First-principles data

crystal	case	method	remark	result
N vacancy near the interface of Si3N4 deposited on the polar faces of Al0.25Ga0.75N	5.8 Å into the Al0.25Ga0.75N from interface 2, the N face, (000-1), of Al0.25Ga0.75N against Si3N4, total charge +2, reaction: H in the N vacancy → the vacancy + H on a nearby anion	r2SCAN + harmonic transition-state theory	one path at one site in one model; only H's modes are counted; no tunnelling; not checked against measurements	forward kinetic isotope effect, k_H/k_D, at 125 °C 1.3; forward kinetic isotope effect, k_H/k_D, at 400 °C 1.4
O vacancy near the interface of a-HfO2 on ML WS2	1.6 Å into the amorphous HfO2 from interface 2, total charge +1, reaction: H in the O vacancy → the vacancy + H on a nearby anion	r2SCAN+rVV10 + harmonic transition-state theory	one path at one site in one model; may include a change elsewhere in the stack; only H's modes are counted; no tunnelling; not checked against measurements	forward kinetic isotope effect, k_H/k_D, at 125 °C 1.8; forward kinetic isotope effect, k_H/k_D, at 400 °C 1.5
As• defect bonded to one each of Al, Ga and In near the Al2O3/In0.5Ga0.5As(001) (As-terminated) interface	1.0 Å into the In0.5Ga0.5As from interface 2, the lower As-terminated (001) face of In0.5Ga0.5As against Al2O3, total charge 0, reaction: As-H → bare As + H on a nearby anion	r2SCAN + harmonic transition-state theory	one path at one site in one model; may include a change elsewhere in the stack; more than one step, with one saddle converged; only H's modes are counted; no tunnelling; not checked against measurements	forward kinetic isotope effect, k_H/k_D, at 125 °C 2.3; forward kinetic isotope effect, k_H/k_D, at 400 °C 1.8; hydrogen/deuterium rate ratio of the back reaction at 125 °C 4.9; hydrogen/deuterium rate ratio of the back reaction at 400 °C 2.7
oxygen vacancy (V_O) in the vicinity of the SiO2/Si(110) interface	2.6 Å into the amorphous SiO2 from interface 1, total charge 0, reaction: Si-Si + a free H atom → Si• + H-Si, or a bridge of H	r2SCAN + harmonic transition-state theory	one path at one site in one model; only H's modes are counted, with one too many at the saddle; no tunnelling; not checked against measurements	forward kinetic isotope effect, k_H/k_D, at 125 °C 0.5; forward kinetic isotope effect, k_H/k_D, at 400 °C 0.8; hydrogen/deuterium rate ratio of the back reaction at 125 °C 1.5; hydrogen/deuterium rate ratio of the back reaction at 400 °C 1.2
O dangling bond (backed by one Al and one H) near the interface of amorphous Al2O3 on monolayer WSe2	0.9 Å into the amorphous Al2O3 from interface 2, total charge 0, reaction: O-H + H′2 → O-H′ + HH′	r2SCAN+rVV10 + harmonic transition-state theory	one path at one site in one model; an end point may not be fully relaxed; only H's modes are counted; no tunnelling; not checked against measurements	forward kinetic isotope effect, k_H/k_D, at 125 °C 4.1; forward kinetic isotope effect, k_H/k_D, at 400 °C 3.0; hydrogen/deuterium rate ratio of the back reaction at 125 °C 4.1; hydrogen/deuterium rate ratio of the back reaction at 400 °C 3.0
a regular Ga-O bond near the interface of Al2SiO5 on GaN(0001)	0.1 Å into the amorphous Al2SiO5 from interface 1, the Ga face, (0001), of GaN against Al2SiO5, total charge 0, reaction: Ga-O + H2 → Ga-H + H-O	r2SCAN + harmonic transition-state theory	one path at one site in one model; only H's modes are counted, with one too many at the saddle; no tunnelling; not checked against measurements	forward kinetic isotope effect, k_H/k_D, at 125 °C 1.1; forward kinetic isotope effect, k_H/k_D, at 400 °C 1.1
oxygen vacancy (V_O) close to the interface between amorphous ZrO2 and amorphous Al2O3	5.4 Å into the amorphous ZrO2 from interface 1, total charge +2, reaction: H in the O vacancy + H on a nearby anion → the vacancy + H2	r2SCAN + harmonic transition-state theory	one path at one site in one model; only H's modes are counted; no tunnelling; not checked against measurements	forward kinetic isotope effect, k_H/k_D, at 125 °C 3.5; forward kinetic isotope effect, k_H/k_D, at 400 °C 2.2; hydrogen/deuterium rate ratio of the back reaction at 125 °C 2.7; hydrogen/deuterium rate ratio of the back reaction at 400 °C 2.2
As dangling bond bonded to three Ga in the HfO2/GaAs(110) interfacial region	1.2 Å into the GaAs from interface 2, the lower (110) face of GaAs against HfO2, total charge 0, reaction: As-H → bare As + H in a nearby bond	r2SCAN + harmonic transition-state theory	one path at one site in one model; the bonds that change differ from those named; only H's modes are counted; no tunnelling; not checked against measurements	forward kinetic isotope effect, k_H/k_D, at 125 °C 2.8; forward kinetic isotope effect, k_H/k_D, at 400 °C 1.9; hydrogen/deuterium rate ratio of the back reaction at 125 °C 2.7; hydrogen/deuterium rate ratio of the back reaction at 400 °C 1.9
N dangling bond bonded to three Ga in the HfO2/GaN(0001) interfacial region	1.2 Å into the GaN from interface 2, the N face, (000-1), of GaN against HfO2, total charge +1, reaction: among the atoms of N-H + H on an anion, a step that breaks N-H and O-H and forms N-H and O-H	r2SCAN + harmonic transition-state theory	one path at one site in one model; a more direct path may be much lower; only H's modes are counted, with one too many at the saddle; no tunnelling; not checked against measurements	forward kinetic isotope effect, k_H/k_D, at 125 °C 2.5; forward kinetic isotope effect, k_H/k_D, at 400 °C 1.7; hydrogen/deuterium rate ratio of the back reaction at 125 °C 2.5; hydrogen/deuterium rate ratio of the back reaction at 400 °C 1.7
Si dangling bond back-bonded to two Si and one O near the HfO2/Si(001) interface	0.4 Å into the Si from interface 1, the upper (001) face of Si against HfO2, total charge 0, reaction: Si-H + H′2 → Si-H′ + HH′	r2SCAN + harmonic transition-state theory	one path at one site in one model; only H's modes are counted; no tunnelling; the same calculation in HSE06 missed its lab check	forward kinetic isotope effect, k_H/k_D, at 125 °C 2.3; forward kinetic isotope effect, k_H/k_D, at 400 °C 2.1
Si dangling bond (backed by one Ge, one O and one Si) near the interface of HfO2/SiO2 on Si0.5Ge0.5(001) strained to Si	0.4 Å into the Si0.5Ge0.5 from interface 4, the lower (001) face of Si0.5Ge0.5 against SiO2, total charge 0, reaction: Si-H + HF → Si-F + H2	r2SCAN + harmonic transition-state theory	one path at one site in one model; only H's modes are counted; no tunnelling; not checked against measurements	forward kinetic isotope effect, k_H/k_D, at 125 °C 3.3; forward kinetic isotope effect, k_H/k_D, at 400 °C 2.2; hydrogen/deuterium rate ratio of the back reaction at 125 °C 2.0; hydrogen/deuterium rate ratio of the back reaction at 400 °C 1.9
near-interface Zn-O bond in amorphous Al2O3/ZnO(11-20)	0.1 Å into the ZnO from interface 1, total charge 0, reaction: Zn-O + H2 → Zn-H + H-O	r2SCAN + harmonic transition-state theory	one path at one site in one model; the reactants have a lower arrangement; only H's modes are counted, with one too many at the saddle; no tunnelling; not checked against measurements	forward kinetic isotope effect, k_H/k_D, at 125 °C 0.9; forward kinetic isotope effect, k_H/k_D, at 400 °C 1.0